Calculated properties

[PBE] cobalt(IV) oxide in P-3m1: largest atomic moment = 0.71 μB, magnetisation = 0.00 T, size of the spin polarisation at Fermi level = 0.0 %, lead of parallel spins over the best other order = -1 meV per magnetic atom
[r²SCAN] europium hydride bromide in P4/nmm: largest atomic moment = 6.73 μB, magnetisation = 1.31 T, lead of parallel spins over the best other order = 2 meV per magnetic atom
[r²SCAN] DyFe2Si2 (dysprosium iron silicide) in I4/mmm (remark: 4f moments left out): largest atomic moment = 2.60 μB, magnetisation = 0.75 T, size of the spin polarisation at Fermi level = 12 %, lead of parallel spins over the best other order = 38 meV per magnetic atom
[r2SCAN+rVV10] manganous chloride in P-3m1: largest atomic moment = 4.43 μB, magnetisation = 0.00 T, lead of parallel spins over the best other order = -4 meV per magnetic atom
[r²SCAN] rock salt cerium monoarsenide (remark: the magnetic order is undecided): largest atomic moment = 0.95 μB, magnetisation = 0.00 T, size of the spin polarisation at Fermi level = 0.0 %, lead of parallel spins over the best other order = 0.0 meV per magnetic atom [measured: ordered moment = 0.68 μB (for Ce, at T = 0)]
[r²SCAN] NpWO6 (neptunium tungsten oxide) in P-1: largest atomic moment = 0.88 μB, magnetisation = 0.00 T, lead of parallel spins over the best other order = -1 meV per magnetic atom
[r²SCAN] LaCoGe (lanthanum cobalt germanide) in P4/nmm: largest atomic moment = 1.48 μB, magnetisation = 0.00 T, size of the spin polarisation at Fermi level = 0.0 %
[r²SCAN] LaCoSi2 (lanthanum cobalt silicide) in Cmcm (remark: the magnetic order is undecided): largest atomic moment = 0.51 μB, magnetisation = 0.00 T, size of the spin polarisation at Fermi level = 0.0 %, lead of parallel spins over the best other order = -2 meV per magnetic atom
[r²SCAN] C15 ThRu2 (remark: the magnetic order is undecided): largest atomic moment = 0.26 μB, magnetisation = 0.10 T, size of the spin polarisation at Fermi level = 46 %, lead of parallel spins over the best other order = 3 meV per magnetic atom
[r²SCAN] Eu2TiO4 (europium titanium oxide) in I4/mmm: largest atomic moment = 6.57 μB, magnetisation = 1.74 T, size of the spin polarisation at Fermi level = 86 %, lead of parallel spins over the best other order = 6 meV per magnetic atom
[r²SCAN] intermetallic PaHg3 in Fm-3m: largest atomic moment = 1.22 μB, magnetisation = 0.00 T, size of the spin polarisation at Fermi level = 0.0 %, lead of parallel spins over the best other order = -20 meV per magnetic atom
[r²SCAN] Ti3CuC2 MAX phase (remark: the magnetic order is undecided): largest atomic moment = 0.10 μB, magnetisation = 0.10 T, size of the spin polarisation at Fermi level = 35 %, lead of parallel spins over the best other order = 3 meV per magnetic atom
[r²SCAN] ScFe2Si2 (scandium iron silicide) in I4/mmm: largest atomic moment = 2.50 μB, magnetisation = 0.79 T, size of the spin polarisation at Fermi level = 7 %, lead of parallel spins over the best other order = 23 meV per magnetic atom
[r²SCAN] Rb3GdO3 in C2/m: largest atomic moment = 6.77 μB, magnetisation = 0.00 T, lead of parallel spins over the best other order = -1 meV per magnetic atom
[r2SCANh] Sr8Mn8O21 (strontium manganese oxide) in P2/m: largest atomic moment = 3.13 μB, magnetisation = 0.00 T, lead of parallel spins over the best other order = -61 meV per magnetic atom
[r²SCAN] BaEuO2 (barium europium oxide) in P4/nmm (remark: the magnetic order is undecided): largest atomic moment = 6.62 μB, magnetisation = 0.00 T, size of the spin polarisation at Fermi level = 0.0 %, lead of parallel spins over the best other order = -2 meV per magnetic atom